Simulation summary

1. Al$_2$SiO$_5$ in non-crystalline form, reaction Si-O + H2 → Si-H + H-O of one molecule with one Si-O bond, one site selected for a low-lying product, d(Si–O) = 1.61 Å, ∠Si–O–Al = 113°, attacked Si with 4 O neighbors, leaving O with 1 Si and 1 Al: transition-state theory on r2SCAN+rVV10 (remark: not checked against measurements; a learned potential made the glass; other bonds change too; the highest of 2 saddles; no tunnelling or back reaction) log10 prefactor (s⁻¹, incl. ZPE term, 25 °C) 12.5, log10 prefactor (s⁻¹, incl. ZPE term, 400 °C) 12.1, log10 prefactor (s⁻¹, incl. ZPE term, 900 °C) 11.9
2. As$_2$Se$_3$ in non-crystalline form, reaction Se-Se + HCl → Se-Cl + H-Se of one molecule with one Se-Se bond, d(Se–Se) = 2.33 Å for a single typical bond, attacked Se: 1 Se, 1 As, leaving Se: 1 Se, 1 As, 108° to the bond: transition-state theory on r2SCAN+rVV10 (remark: not checked against measurements; a learned potential made the glass; the highest of 2 saddles; a higher saddle may lie on the way; no tunnelling or back reaction) log10 prefactor (s⁻¹, incl. ZPE term, 25 °C) 12.6, lg k at 400 °C (rate constant k in s⁻¹, reactant molecule already beside the bond) 2.7, log10 per-bond rate (s⁻¹, equilibrated with 1 bar of gas, 400 °C) -2.3, log10 prefactor (s⁻¹, incl. ZPE term, 400 °C) 12.6, lg k at 900 °C (rate constant k in s⁻¹, reactant molecule already beside the bond) 6.9, log10 per-bond rate (s⁻¹, equilibrated with 1 bar of gas, 900 °C) 1.2
3. GeSe$_2$ in non-crystalline form, reaction Se-Se + HBr → Se-Br + H-Se of one molecule with one Se-Se bond, at one 2.36 Å bond picked as typical, with the attacked Se bonded to 1 Ge and 1 Se, and the leaving Se to 1 Se and 1 Ge at an angle of 101° to the bond: transition-state theory on r2SCAN+rVV10 (remark: not checked against measurements; a learned potential made the glass; other bonds change too; no tunnelling or back reaction) log10 prefactor (s⁻¹, incl. ZPE term, 900 °C) 11.9
4. silicon-rich amorphous SiN:H containing 13 at.% hydrogen (modeled as Si$_{52}$N$_{56}$H$_{16}$), reaction Si-H + HBr → Si-Br + H2 of one molecule with one Si-H bond, one representative scissile bond of 1.49 Å, first coordination shells: 2 H and 2 N around the attacked Si, 1 Si around the leaving H: transition-state theory on r2SCAN+rVV10 (remark: not checked against measurements; the glass is a bond-switching model; no tunnelling or back reaction) log10 prefactor (s⁻¹, incl. ZPE term, 25 °C) 13.6, lg k at 400 °C (rate constant k in s⁻¹, reactant molecule already beside the bond) 11.4, log10 per-bond rate (s⁻¹, equilibrated with 1 bar of gas, 400 °C) -5.1, log10 prefactor (s⁻¹, incl. ZPE term, 400 °C) 13.4, lg k at 900 °C (rate constant k in s⁻¹, reactant molecule already beside the bond) 12.2, log10 per-bond rate (s⁻¹, equilibrated with 1 bar of gas, 900 °C) -0.6